Computed values

Calculations on ThOHCl [R-3m] with r2SCAN+D3(BJ) (remark: doubtful: two programs disagree under rVV10) yield an effective mass of electrons of 3.87 m_e.

Calculations on monoclinic KRbTl<sub>2</sub>O<sub>2</sub> (potassium rubidium thallium oxide) [Cm, no. 8] with r2SCAN+D3(BJ)-ATM yield an effective mass of electrons of 0.41 m_e.

Calculations on Nb3ReS8 [R3m, No. 160] with r2SCAN yield an effective mass of electrons of 1.43 m_e.

With rVV10, we obtain for monoclinic Sr<sub>2</sub>MgI<sub>6</sub> (strontium magnesium iodide) [C2/m, no. 12] an effective mass of electrons of 0.33 m_e.

Calculations on Pb7Se2Te5 [C2/m] with AM05 (remark: doubtful) yield an effective mass of electrons of 0.13 m_e.

Calculations on trigonal BaSr<sub>2</sub>ZnSi<sub>2</sub>O<sub>8</sub> [P-3m1, no. 164] with PBEsol+U yield an effective mass of electrons of 0.39 m_e.

Calculations on triclinic CaB<sub>2</sub>SiS<sub>6</sub> [P1, no. 1] with r2SCAN yield an effective mass of electrons of 0.49 m_e.

With PBEsol, we obtain for BeZn4Se5 [I-4m2] an effective mass of electrons of 0.12 m_e.

Calculations on monoclinic LiSr<sub>2</sub>LaSe<sub>4</sub> (lithium strontium lanthanum selenide) [P2/m, no. 10] with HSE06 yield an effective mass of electrons of 0.43 m_e.

Calculations on Sc3In3AlGaN8 [P2/m] with MS-PBEl yield an effective mass of electrons of 0.24 m_e.

With PBEsol, we obtain for Li4CdN2 [R-3m] an effective mass of electrons of 0.60 m_e.

With r2SCAN+rVV10, we obtain for trigonal ordered Hg<sub>0.2</sub>Zn<sub>0.8</sub>Te [P3m1, no. 156] an effective mass of electrons of 0.09 m_e.